With MEAM (force field), we obtain for L10 CuPd (remark: doubtful: the cell and its end members may not have kept one structure) an energy of mixing from Pd and Cu in the Fm-3m structure of -162.0 meV/atom.